First-principles data

- monoclinic Ni₂Te₃Se (space group C2/m): r2SCAN+rVV10 (remark: metallic, and in good metals electrons carry most of the heat) bulk over shear modulus 2.18, longitudinal sound speed 3.45 km/s, transverse sound speed 1.84 km/s, mean sound speed 2.06 km/s, Debye temperature 220 K, minimum lattice thermal conductivity 0.51 W/(m K)
- monoclinic C₆H₁₈Cl₄P₂Si (space group P2₁/c): r2SCAN+rVV10 bulk over shear modulus 1.89, longitudinal sound speed 3.58 km/s, transverse sound speed 2.00 km/s, mean sound speed 2.22 km/s, Debye temperature 299 K, minimum lattice thermal conductivity 0.86 W/(m K)
- monoclinic intermetallic Ba₃In₂ (space group C2/c): r2SCAN meta-GGA (remark: metallic, and in good metals electrons carry most of the heat) bulk over shear modulus 2.28, longitudinal sound speed 2.58 km/s, transverse sound speed 1.36 km/s, mean sound speed 1.52 km/s, Debye temperature 130 K, minimum lattice thermal conductivity 0.24 W/(m K)
- monoclinic barium calcium molybdenum oxide (Ba₃CaMo₂O₉) (space group C2): r2SCAN+U bulk over shear modulus 1.64, longitudinal sound speed 5.96 km/s, transverse sound speed 3.46 km/s, mean sound speed 3.84 km/s, Debye temperature 468 K, minimum lattice thermal conductivity 1.2 W/(m K)
- triclinic barium calcium silver fluoride (BaCa₂AgF₈) (space group P-1): r2SCAN meta-GGA bulk over shear modulus 2.29, longitudinal sound speed 4.64 km/s, transverse sound speed 2.44 km/s, mean sound speed 2.72 km/s, Debye temperature 327 K, minimum lattice thermal conductivity 0.86 W/(m K)
- rhombohedral chromium gallium carbide (Cr₂GaC) (space group R-3m): r2SCAN meta-GGA (remark: metallic, and in good metals electrons carry most of the heat) bulk over shear modulus 1.66, longitudinal sound speed 6.31 km/s, transverse sound speed 3.65 km/s, mean sound speed 4.05 km/s, Debye temperature 528 K, minimum lattice thermal conductivity 1.5 W/(m K)
- triclinic C₂₆H₂₂N₄O₁₀Zn₂ (space group P-1): r2SCAN+rVV10 bulk over shear modulus 2.59, longitudinal sound speed 4.36 km/s, transverse sound speed 2.20 km/s, mean sound speed 2.46 km/s, Debye temperature 345 K, minimum lattice thermal conductivity 1.1 W/(m K)
- orthorhombic intermetallic Mg₈RuPt₂ (space group Immm): r2SCAN meta-GGA (remark: metallic, and in good metals electrons carry most of the heat) bulk over shear modulus 2.23, longitudinal sound speed 4.70 km/s, transverse sound speed 2.49 km/s, mean sound speed 2.78 km/s, Debye temperature 317 K, minimum lattice thermal conductivity 0.79 W/(m K)
- monoclinic strontium chromium fluoride (SrCrF₅) (space group C2/c): r2SCAN+U bulk over shear modulus 2.61, longitudinal sound speed 5.45 km/s, transverse sound speed 2.74 km/s, mean sound speed 3.08 km/s, Debye temperature 366 K, minimum lattice thermal conductivity 0.97 W/(m K)
- tetragonal intermetallic SrY₄Rh₅ (space group P4/mmm): r2SCAN meta-GGA (remark: metallic, and in good metals electrons carry most of the heat) bulk over shear modulus 3.02, longitudinal sound speed 4.28 km/s, transverse sound speed 2.05 km/s, mean sound speed 2.31 km/s, Debye temperature 251 K, minimum lattice thermal conductivity 0.62 W/(m K)
- rhombohedral intermetallic Pt₂AgAu (space group R-3m): r2SCAN meta-GGA (remark: metallic, and in good metals electrons carry most of the heat) bulk over shear modulus 3.67, longitudinal sound speed 3.86 km/s, transverse sound speed 1.73 km/s, mean sound speed 1.95 km/s, Debye temperature 229 K, minimum lattice thermal conductivity 0.64 W/(m K)
- monoclinic PtP₂O₇ (space group P2₁/c): r2SCAN meta-GGA bulk over shear modulus 1.85, longitudinal sound speed 5.54 km/s, transverse sound speed 3.10 km/s, mean sound speed 3.45 km/s, Debye temperature 447 K, minimum lattice thermal conductivity 1.2 W/(m K)